Calculated properties

At the r²SCAN level, Er4Rh7Ge6 (space group Im-3m, No. 229) shows an E_form of -1.0 eV per atom. At the r²SCAN level, YSi (space group Cmcm, No. 63) shows an E_form of -0.9 eV per atom. At the r²SCAN level, BaOs2O6 (space group P-31m, No. 162) shows an E_form of -1.7 eV per atom. At the r2SCAN+rVV10 level, C16H16N2O2S (space group P-1, No. 2) shows an E_form of -0.1 eV per atom. At the r²SCAN level, Cu2GaAlO2(AsO4)2 (space group P21) shows an E_form of -1.6 eV per atom. According to r²SCAN, Cs2CdZnF6 (space group Fm-3m, No. 225) has an E_form of -2.8 eV per atom. According to r²SCAN, Ba6Ni2In (space group Immm, No. 71) has an E_form of -0.1 eV per atom. At the r²SCAN level, MnAgZn2 (space group P4/mmm, No. 123) shows an E_form of -0.1 eV per atom. At the r2SCAN+rVV10 level, CsK2AgO2 (space group I4/mmm, No. 139) shows an E_form of -1.1 eV per atom. At the r²SCAN level, Hf2Zn (space group I4/mmm) shows an E_form of -0.2 eV per atom. According to r²SCAN, Ag7Zn4Al (space group C2/m, No. 12) has an E_form of 0.0 eV per atom. According to r²SCAN, Ag5Au (space group Cmmm, No. 65) has an E_form of 0.0 eV per atom. At the r2SCAN+rVV10 level, Cs3SrSn2Br9 (space group P-3m1, No. 164) shows an E_form of -1.6 eV per atom. According to r2SCAN+rVV10, CsGaSe2-mC64 (space group C2/c) has an E_form of -1.2 eV per atom. According to r²SCAN, CaSc3Zn4 (space group P4/mmm) has an E_form of -0.3 eV per atom. According to r²SCAN, Ni2Rh5 (space group I4/mmm) has an E_form of 0.0 eV per atom. At the r²SCAN level, Hf3Zr3Pt4 (space group Pm) shows an E_form of -0.9 eV per atom. According to r²SCAN, BaMgAlGe2 (space group I-4m2, No. 119) has an E_form of -0.5 eV per atom. At the r²SCAN level, Y3Rh2Sn3 (space group P-62m, No. 189) shows an E_form of -0.8 eV per atom. At the r²SCAN level, Mg5Cu (space group C2/m) shows an E_form of 0.0 eV per atom. At the r²SCAN level, SrRhZn2Ga (space group P4/mmm) shows an E_form of -0.4 eV per atom. At the r2SCAN+rVV10 level, CsLiCe2S4 (space group Cmcm, No. 63) shows an E_form of -2.1 eV per atom. According to r2SCAN+rVV10, BaAgAs (space group P-6m2, No. 187) has an E_form of -0.9 eV per atom. According to r²SCAN, Nb4C2SbP (space group P-6m2) has an E_form of -0.7 eV per atom. At the r²SCAN level, MoIr5Al4 (space group P4/mmm, No. 123) shows an E_form of -0.9 eV per atom. At the r2SCAN+U level, Ba4CaMn2O9 (space group P321) shows an E_form of -2.8 eV per atom. According to r²SCAN, Zr3RuCu2 (space group P-3m1, No. 164) has an E_form of -0.3 eV per atom. At the r²SCAN level, Mg2PtIn (space group P4/mmm, No. 123) shows an E_form of -0.6 eV per atom. At the r²SCAN level, BaNiSn6 (space group R-3m, No. 166) shows an E_form of -0.2 eV per atom. At the r²SCAN level, Ce10S19 (space group P42/n) shows an E_form of -2.1 eV per atom. At the r2SCAN+rVV10 level, PdTcO5 (space group P1, No. 1) shows an E_form of -1.0 eV per atom. When MnSe2 (Pa-3) is measured, the formation enthalpy is -40 kcal/mol. At the r2SCAN+rVV10 level, 1T-MnSe2 (space group P-3m1) shows an E_form of -0.7 eV per atom.